We ran r²SCAN+U+rVV10 on NiIrCl6 (space group P-31c) and found that its Ni 3d PDOS at EF (states/eV/Ni atom) is 0.067, its Ir 5d PDOS at EF (states/eV/Ir atom) is 2.55 and its Cl 3p PDOS at EF (states/eV/Cl atom) is 0.40.

We ran r2SCAN on Cr3MnAl2 (space group P4mm, tetragonal) and found that its Cr 3d PDOS at EF (states/eV/Cr atom) is 0.58, its Mn 3d PDOS at EF (states/eV/Mn atom) is 0.40 and its Al 3p PDOS at EF (states/eV/Al atom) is 0.13.

We ran r2SCAN on CuPSe2 (space group Pnma) and found that its Cu 3d PDOS at EF (states/eV/Cu atom) is 0.39, its P 3p PDOS at EF (states/eV/P atom) is 0.15 and its Se 4p PDOS at EF (states/eV/Se atom) is 0.36.

We ran r2SCAN on Sr3PtSn2 (space group Pnma) and found that its Sr 4d PDOS at EF (states/eV/Sr atom) is 0.43, its Pt 5d PDOS at EF (states/eV/Pt atom) is 0.50, its Sn 5s PDOS at EF (states/eV/Sn atom) is 0.013 and its Sn 5p PDOS at EF (states/eV/Sn atom) is 1.14.

We ran r2SCAN on Nb3V8Al (space group P3m1) and found that its Nb 4d PDOS at EF (states/eV/Nb atom) is 0.81, its V 3d PDOS at EF (states/eV/V atom) is 1.11 and its Al 3p PDOS at EF (states/eV/Al atom) is 0.21.

When MnIrGe (space group P-62m, hexagonal) is calculated with r2SCAN, the Mn 3d PDOS at EF (states/eV/Mn atom) is 0.22, the Ir 5d PDOS at EF (states/eV/Ir atom) is 0.44, the Ge 4s PDOS at EF (states/eV/Ge atom) is 0.064 and the Ge 4p PDOS at EF (states/eV/Ge atom) is 0.25.

We ran r2SCAN on Sc2RhGa (space group P4/mmm, tetragonal) and found that its Sc 3d PDOS at EF (states/eV/Sc atom) is 0.51, its Rh 4d PDOS at EF (states/eV/Rh atom) is 0.55, its Ga 4s PDOS at EF (states/eV/Ga atom) is 0.043 and its Ga 4p PDOS at EF (states/eV/Ga atom) is 0.28.

We ran r2SCAN on HfTi3N4 (space group Pm-3m) and found that its Hf 5d PDOS at EF (states/eV/Hf atom) is 0.28, its Ti 3d PDOS at EF (states/eV/Ti atom) is 0.83 and its N 2p PDOS at EF (states/eV/N atom) is 0.10.

When Ba6Pd2Ag (space group P-31m, trigonal) is calculated with r2SCAN, the Ba 5d PDOS at EF (states/eV/Ba atom) is 0.59, the Pd 4d PDOS at EF (states/eV/Pd atom) is 0.039 and the Ag 4d PDOS at EF (states/eV/Ag atom) is 0.011.

We ran r²SCAN+U on GeVO2 (space group C2/m) and found that its Ge 4s PDOS at EF (states/eV/Ge atom) is 0.089, its Ge 4p PDOS at EF (states/eV/Ge atom) is 0.21, its V 3d PDOS at EF (states/eV/V atom) is 0.12 and its O 2p PDOS at EF (states/eV/O atom) is 0.041.

We ran r2SCAN on Ba2RhPt4Sb3 (space group P-4m2, tetragonal) and found that its Ba 5d PDOS at EF (states/eV/Ba atom) is 0.39, its Rh 4d PDOS at EF (states/eV/Rh atom) is 1.40, its Pt 5d PDOS at EF (states/eV/Pt atom) is 0.40, its Sb 5s PDOS at EF (states/eV/Sb atom) is 0.045 and its Sb 5p PDOS at EF (states/eV/Sb atom) is 0.46.

We ran r²SCAN+rVV10 on K2ReS4 (space group P21/m, monoclinic) and found that its Re 5d PDOS at EF (states/eV/Re atom) is 1.23 and its S 3p PDOS at EF (states/eV/S atom) is 0.36.